Computed values

Al7P2As5 [R3m], S-on-As substitution (S_As) (site 4 of 5), 1 in 15
functional: PBE+D3(BJ)
remark: doubtful
net spin moment of the cell: 0.111 μB
largest spin moment on one atom: 0.008 μB

Ga2NP [R3m], S substituting for N, 1 in 7
functional: DFT (PBEsol)
substitution energy: -0.9 eV

TaVN2 [Cm], C substituting for N (site 2 of 6), 8.33% C
functional: DFT (PBE)
density of states within about 0.4 eV of the Fermi level: 0.200 states/eV per atom

LaYAl2O6 [R32], Pb-on-Al substitution (Pb_Al), 1 in 8
functional: DFT (PBEsol)
computed widest gap near the Fermi level: 2.038 eV
computed gap between filled and empty levels: 0.193 eV